DFT results

We ran ωB97M-V/SMD//B3LYP-D4 on the Si-Si bond of the SiGe cluster model SiF3-Si(SiH3)2GeH3 undergoing oxidation by HO2⁻ in aqueous solution (stepwise oxidative pathway, 1 M etchant, 3 added explicit waters) (remark: this method missed its lab check; the change with temperature is unreliable) and found that its Gibbs energy barrier at 80 °C (largest rise from the reactants or any minimum reached first) is 37.4 kJ/mol and its log10 of the Eyring rate per bond in s⁻¹ (80 °C, 1 mol/L of etchant) is 7.3.
When the aqueous oxidation of the Si-Si bond of Si(OH)3-SiH2PH2 (a cluster model of phosphorus-doped silicon) by H2O2 (stepwise oxidative pathway, 1 M etchant, 3 added explicit waters) is calculated with ωB97M-V/SMD//B3LYP-D4 (remark: this method missed its lab check; the change with temperature is unreliable), the Gibbs energy barrier at 80 °C (largest rise from the reactants or any minimum reached first) is 116.0 kJ/mol and the log10 of the Eyring rate per bond in s⁻¹ (80 °C, 1 mol/L of etchant) is -4.3.
We ran ωB97M-V/SMD//B3LYP-D4 on the aqueous cleavage of the Si-N bond of Si(NH2)2(OH)-NHSiH3 (a cluster model of silicon nitride) by HF2⁻ (no further explicit waters, etchant at 1 mol/L, associative path) (remark: this method missed its lab check; the change with temperature is unreliable; probably overstates the barrier, as another protonated group would leave first; with so few waters the barrier may be far off; ωB97M-V's Si-N barriers are far below those from measured etch rates) and found that its Gibbs energy barrier at 80 °C (largest rise from the reactants or any minimum reached first) is 70.1 kJ/mol and its log10 of the Eyring rate per bond in s⁻¹ (80 °C, 1 mol/L of etchant) is 2.5.
We ran ωB97M-V/SMD//B3LYP-D4 on the aqueous oxidation of the Ge-Ge bond of GeH(OH)2-GeH3 (a cluster model of germanium) by H2O2 with F⁻ (3 further explicit waters, etchant at 1 mol/L, its parts already together, multistep oxidation) (remark: this method missed its lab check; the change with temperature is unreliable; ωB97M-V's barriers for Ge and SiGe are far above those from measured etch rates) and found that its Gibbs energy barrier at 80 °C (largest rise from the reactants or any minimum reached first) is 138.9 kJ/mol and its log10 of the Eyring rate per bond in s⁻¹ (80 °C, 1 mol/L of preassociated etchant) is -7.7.
We ran ωB97M-V/SMD//B3LYP-D4 on neutral aqueous hydrolysis of SiF3–OSi(OH)3 (a cluster mimicking SiO2) at the Si–O bond (no explicit water beyond the model, etchant concentration 1 mol·L⁻¹, associative mechanism) (remark: this method missed its lab check; the change with temperature is unreliable) and found that its Gibbs energy barrier at 80 °C (largest rise from the reactants or any minimum reached first) is 121.3 kJ/mol, its log10 of the Eyring rate per bond in s⁻¹ (80 °C, in pure water) is -5.1, its Gibbs energy barrier at 160 °C (largest rise from the reactants or any minimum reached first) is 129.6 kJ/mol and its log10 of the Eyring rate per bond in s⁻¹ (160 °C, in pure water) is -2.7.
We ran ωB97M-V/SMD//B3LYP-D4 on the breaking of the In-O bond by HCl(aq) in indium silicate modeled as the cluster In(OH)2(H2O)-OSi(OH)3 (route starting with metal binding of the new group, in 1 M pre-associated etchant with 3 extra explicit solvent waters) (remark: this method missed its lab check; the change with temperature is unreliable; the metal has fewer neighbors than in many solids, so may react far more easily than its film; the metal may hold too few waters; ωB97M-V's barriers on metals are below measured ones; forms with a further bridge, which can be much lower, were left out) and found that its Gibbs energy barrier at 80 °C (largest rise from the reactants or any minimum reached first) is 32.7 kJ/mol and its log10 of the Eyring rate per bond in s⁻¹ (80 °C, 1 mol/L of preassociated etchant) is 8.0.